Simulation summary

formula & space group & system & functional & result \\
\hline
SiN (silicon mononitride) & Cmc21 & - & r2SCAN, harmonic & frequency of the lowest-lying optic mode at the Brillouin-zone centre (r²SCAN, imaginary taken as negative) 243 cm-1; max. phonon frequency at q = 0 (r2SCAN, without NAC) 967 cm-1; lowest r2SCAN phonon frequency at zone-boundary points q = G/2 (negative if imaginary) 92 cm-1; largest-magnitude imaginary frequency in the r2SCAN phonon spectrum (shown as negative, 0 if none) 0 cm-1; maximum phonon energy ħω_max (r²SCAN) 1092 cm-1; mode-averaged phonon frequency ω_avg from the r2SCAN meta-GGA 570 cm-1 \\
BiAlO3 & R3m & - & r2SCAN+rVV10, harmonic & frequency of the lowest-lying optic mode at the Brillouin-zone centre (r²SCAN, imaginary taken as negative) 122 cm-1; max. phonon frequency at q = 0 (r2SCAN, without NAC) 675 cm-1; lowest r2SCAN phonon frequency at zone-boundary points q = G/2 (negative if imaginary) -105 cm-1; largest-magnitude imaginary frequency in the r2SCAN phonon spectrum (shown as negative, 0 if none) -105 cm-1; maximum phonon energy ħω_max (r²SCAN) 773 cm-1 \\
MgNiH4 & Cmcm & - & r2SCAN, harmonic & frequency of the lowest-lying optic mode at the Brillouin-zone centre (r²SCAN, imaginary taken as negative) -37 cm-1; max. phonon frequency at q = 0 (r2SCAN, without NAC) 1738 cm-1; lowest r2SCAN phonon frequency at zone-boundary points q = G/2 (negative if imaginary) -46 cm-1; maximum phonon energy ħω_max (r²SCAN) 1759 cm-1 \\
CrB-type niobium monoboride & - & - & r2SCAN, harmonic & frequency of the lowest-lying optic mode at the Brillouin-zone centre (r²SCAN, imaginary taken as negative) 223 cm-1; max. phonon frequency at q = 0 (r2SCAN, without NAC) 603 cm-1; lowest r2SCAN phonon frequency at zone-boundary points q = G/2 (negative if imaginary) 165 cm-1; largest-magnitude imaginary frequency in the r2SCAN phonon spectrum (shown as negative, 0 if none) 0 cm-1; maximum phonon energy ħω_max (r²SCAN) 661 cm-1; mode-averaged phonon frequency ω_avg from the r2SCAN meta-GGA 397 cm-1 \\
NaBTeO5 & C2 & - & r2SCAN, harmonic & frequency of the lowest-lying optic mode at the Brillouin-zone centre (r²SCAN, imaginary taken as negative) 105 cm-1; max. phonon frequency at q = 0 (r2SCAN, without NAC) 1071 cm-1; lowest r2SCAN phonon frequency at zone-boundary points q = G/2 (negative if imaginary) 60 cm-1; largest-magnitude imaginary frequency in the r2SCAN phonon spectrum (shown as negative, 0 if none) 0 cm-1; maximum phonon energy ħω_max (r²SCAN) 1141 cm-1; mode-averaged phonon frequency ω_avg from the r2SCAN meta-GGA 468 cm-1 \\
Li5Ga2 & R-3m & - & r2SCAN, harmonic & frequency of the lowest-lying optic mode at the Brillouin-zone centre (r²SCAN, imaginary taken as negative) 99 cm-1; max. phonon frequency at q = 0 (r2SCAN, without NAC) 387 cm-1; lowest r2SCAN phonon frequency at zone-boundary points q = G/2 (negative if imaginary) 60 cm-1; largest-magnitude imaginary frequency in the r2SCAN phonon spectrum (shown as negative, 0 if none) 0 cm-1; maximum phonon energy ħω_max (r²SCAN) 415 cm-1; mode-averaged phonon frequency ω_avg from the r2SCAN meta-GGA 244 cm-1 \\
Mg5N2TeCl2 & I4/mmm & - & r2SCAN+rVV10, harmonic & frequency of the lowest-lying optic mode at the Brillouin-zone centre (r²SCAN, imaginary taken as negative) 95 cm-1; max. phonon frequency at q = 0 (r2SCAN, without NAC) 546 cm-1; lowest r2SCAN phonon frequency at zone-boundary points q = G/2 (negative if imaginary) 28 cm-1; largest-magnitude imaginary frequency in the r2SCAN phonon spectrum (shown as negative, 0 if none) 0 cm-1; maximum phonon energy ħω_max (r²SCAN) 627 cm-1; mode-averaged phonon frequency ω_avg from the r2SCAN meta-GGA 270 cm-1 \\
LaAlF6 & R-3m & - & r2SCAN, harmonic & frequency of the lowest-lying optic mode at the Brillouin-zone centre (r²SCAN, imaginary taken as negative) -50 cm-1; max. phonon frequency at q = 0 (r2SCAN, without NAC) 619 cm-1; lowest r2SCAN phonon frequency at zone-boundary points q = G/2 (negative if imaginary) 79 cm-1; largest-magnitude imaginary frequency in the r2SCAN phonon spectrum (shown as negative, 0 if none) -50 cm-1; maximum phonon energy ħω_max (r²SCAN) 717 cm-1 \\
RbAuSe & Cmcm & element: Rb & r2SCAN+rVV10, harmonic & frequency of the lowest-lying optic mode at the Brillouin-zone centre (r²SCAN, imaginary taken as negative) 19 cm-1; max. phonon frequency at q = 0 (r2SCAN, without NAC) 235 cm-1; lowest r2SCAN phonon frequency at zone-boundary points q = G/2 (negative if imaginary) -4 cm-1; maximum phonon energy ħω_max (r²SCAN) 243 cm-1 \\
BaCu2O2 & C222 & - & r2SCAN, harmonic & frequency of the lowest-lying optic mode at the Brillouin-zone centre (r²SCAN, imaginary taken as negative) 29 cm-1; max. phonon frequency at q = 0 (r2SCAN, without NAC) 613 cm-1; lowest r2SCAN phonon frequency at zone-boundary points q = G/2 (negative if imaginary) -6 cm-1; maximum phonon energy ħω_max (r²SCAN) 658 cm-1 \\
LiAuCl2 & R-3m & - & r2SCAN+D4, harmonic & frequency of the lowest-lying optic mode at the Brillouin-zone centre (r²SCAN, imaginary taken as negative) 90 cm-1; max. phonon frequency at q = 0 (r2SCAN, without NAC) 344 cm-1; lowest r2SCAN phonon frequency at zone-boundary points q = G/2 (negative if imaginary) 16 cm-1; largest-magnitude imaginary frequency in the r2SCAN phonon spectrum (shown as negative, 0 if none) 0 cm-1; maximum phonon energy ħω_max (r²SCAN) 402 cm-1; mode-averaged phonon frequency ω_avg from the r2SCAN meta-GGA 180 cm-1 \\
RbPaSe3 & R-3m & element: Rb & r2SCAN+rVV10, harmonic & frequency of the lowest-lying optic mode at the Brillouin-zone centre (r²SCAN, imaginary taken as negative) -15 cm-1; max. phonon frequency at q = 0 (r2SCAN, without NAC) 272 cm-1; lowest r2SCAN phonon frequency at zone-boundary points q = G/2 (negative if imaginary) -17 cm-1; largest-magnitude imaginary frequency in the r2SCAN phonon spectrum (shown as negative, 0 if none) -17 cm-1; maximum phonon energy ħω_max (r²SCAN) 287 cm-1 \\
Cs2UO4 (cesium monouranate) & I4/mmm & - & r2SCAN, harmonic & frequency of the lowest-lying optic mode at the Brillouin-zone centre (r²SCAN, imaginary taken as negative) 67 cm-1; max. phonon frequency at q = 0 (r2SCAN, without NAC) 667 cm-1; lowest r2SCAN phonon frequency at zone-boundary points q = G/2 (negative if imaginary) 20 cm-1; largest-magnitude imaginary frequency in the r2SCAN phonon spectrum (shown as negative, 0 if none) 0 cm-1; maximum phonon energy ħω_max (r²SCAN) 757 cm-1; mode-averaged phonon frequency ω_avg from the r2SCAN meta-GGA 234 cm-1 \\
Be2SiON2 & I-4m2 & - & r2SCAN, harmonic & frequency of the lowest-lying optic mode at the Brillouin-zone centre (r²SCAN, imaginary taken as negative) 370 cm-1; max. phonon frequency at q = 0 (r2SCAN, without NAC) 958 cm-1; lowest r2SCAN phonon frequency at zone-boundary points q = G/2 (negative if imaginary) 198 cm-1; largest-magnitude imaginary frequency in the r2SCAN phonon spectrum (shown as negative, 0 if none) 0 cm-1; maximum phonon energy ħω_max (r²SCAN) 1095 cm-1; mode-averaged phonon frequency ω_avg from the r2SCAN meta-GGA 628 cm-1 \\
Li6AcSb3 & R-3m & - & r2SCAN+D4, harmonic & frequency of the lowest-lying optic mode at the Brillouin-zone centre (r²SCAN, imaginary taken as negative) 53 cm-1; max. phonon frequency at q = 0 (r2SCAN, without NAC) 401 cm-1; lowest r2SCAN phonon frequency at zone-boundary points q = G/2 (negative if imaginary) 26 cm-1; largest-magnitude imaginary frequency in the r2SCAN phonon spectrum (shown as negative, 0 if none) 0 cm-1; maximum phonon energy ħω_max (r²SCAN) 401 cm-1; mode-averaged phonon frequency ω_avg from the r2SCAN meta-GGA 208 cm-1 \\
Ba3Lu2Hf3O12 & R3 & - & r2SCAN, harmonic & frequency of the lowest-lying optic mode at the Brillouin-zone centre (r²SCAN, imaginary taken as negative) 80 cm-1; max. phonon frequency at q = 0 (r2SCAN, without NAC) 797 cm-1; lowest r2SCAN phonon frequency at zone-boundary points q = G/2 (negative if imaginary) 47 cm-1; largest-magnitude imaginary frequency in the r2SCAN phonon spectrum (shown as negative, 0 if none) 0 cm-1; maximum phonon energy ħω_max (r²SCAN) 797 cm-1; mode-averaged phonon frequency ω_avg from the r2SCAN meta-GGA 289 cm-1 \\
BaSrScNbO6 & F-43m & - & r2SCAN, harmonic & frequency of the lowest-lying optic mode at the Brillouin-zone centre (r²SCAN, imaginary taken as negative) -96 cm-1; max. phonon frequency at q = 0 (r2SCAN, without NAC) 825 cm-1; lowest r2SCAN phonon frequency at zone-boundary points q = G/2 (negative if imaginary) -59 cm-1; largest-magnitude imaginary frequency in the r2SCAN phonon spectrum (shown as negative, 0 if none) -96 cm-1; maximum phonon energy ħω_max (r²SCAN) 825 cm-1 \\
KAl2H7 & P-1 & - & r2SCAN, harmonic & frequency of the lowest-lying optic mode at the Brillouin-zone centre (r²SCAN, imaginary taken as negative) 84 cm-1; max. phonon frequency at q = 0 (r2SCAN, without NAC) 1867 cm-1; lowest r2SCAN phonon frequency at zone-boundary points q = G/2 (negative if imaginary) -29 cm-1; largest-magnitude imaginary frequency in the r2SCAN phonon spectrum (shown as negative, 0 if none) -46 cm-1; maximum phonon energy ħω_max (r²SCAN) 1920 cm-1 \\
Ba2HfZrO6 & Fm-3m & - & r2SCAN, harmonic & frequency of the lowest-lying optic mode at the Brillouin-zone centre (r²SCAN, imaginary taken as negative) 43 cm-1; max. phonon frequency at q = 0 (r2SCAN, without NAC) 808 cm-1; lowest r2SCAN phonon frequency at zone-boundary points q = G/2 (negative if imaginary) 82 cm-1; largest-magnitude imaginary frequency in the r2SCAN phonon spectrum (shown as negative, 0 if none) 0 cm-1; maximum phonon energy ħω_max (r²SCAN) 808 cm-1; mode-averaged phonon frequency ω_avg from the r2SCAN meta-GGA 280 cm-1 \\
Tl2PdSnSe4 & I4/mcm & element: Tl & r2SCAN+rVV10, harmonic & frequency of the lowest-lying optic mode at the Brillouin-zone centre (r²SCAN, imaginary taken as negative) 20 cm-1; max. phonon frequency at q = 0 (r2SCAN, without NAC) 261 cm-1; lowest r2SCAN phonon frequency at zone-boundary points q = G/2 (negative if imaginary) 15 cm-1; largest-magnitude imaginary frequency in the r2SCAN phonon spectrum (shown as negative, 0 if none) 0 cm-1; maximum phonon energy ħω_max (r²SCAN) 268 cm-1; mode-averaged phonon frequency ω_avg from the r2SCAN meta-GGA 112 cm-1 \\
Li3AsF6 & C2/m & - & r2SCAN+rVV10, harmonic & frequency of the lowest-lying optic mode at the Brillouin-zone centre (r²SCAN, imaginary taken as negative) 36 cm-1; max. phonon frequency at q = 0 (r2SCAN, without NAC) 690 cm-1; lowest r2SCAN phonon frequency at zone-boundary points q = G/2 (negative if imaginary) 2 cm-1; largest-magnitude imaginary frequency in the r2SCAN phonon spectrum (shown as negative, 0 if none) 0 cm-1; maximum phonon energy ħω_max (r²SCAN) 714 cm-1; mode-averaged phonon frequency ω_avg from the r2SCAN meta-GGA 312 cm-1 \\
Li3BeH5 & Fm-3m & - & r2SCAN, harmonic & frequency of the lowest-lying optic mode at the Brillouin-zone centre (r²SCAN, imaginary taken as negative) -53 cm-1; max. phonon frequency at q = 0 (r2SCAN, without NAC) 1818 cm-1; lowest r2SCAN phonon frequency at zone-boundary points q = G/2 (negative if imaginary) 112 cm-1; largest-magnitude imaginary frequency in the r2SCAN phonon spectrum (shown as negative, 0 if none) -53 cm-1; maximum phonon energy ħω_max (r²SCAN) 1870 cm-1 \\
Sc2SnF8 & Immm & - & r2SCAN+rVV10, harmonic & frequency of the lowest-lying optic mode at the Brillouin-zone centre (r²SCAN, imaginary taken as negative) 42 cm-1; max. phonon frequency at q = 0 (r2SCAN, without NAC) 605 cm-1; lowest r2SCAN phonon frequency at zone-boundary points q = G/2 (negative if imaginary) -16 cm-1; maximum phonon energy ħω_max (r²SCAN) 653 cm-1 \\
ordered Cs0.5K0.5AuCl3 & I-4m2 & element: K & r2SCAN, harmonic & frequency of the lowest-lying optic mode at the Brillouin-zone centre (r²SCAN, imaginary taken as negative) -31 cm-1; max. phonon frequency at q = 0 (r2SCAN, without NAC) 329 cm-1; lowest r2SCAN phonon frequency at zone-boundary points q = G/2 (negative if imaginary) -27 cm-1; largest-magnitude imaginary frequency in the r2SCAN phonon spectrum (shown as negative, 0 if none) -31 cm-1; maximum phonon energy ħω_max (r²SCAN) 340 cm-1 \\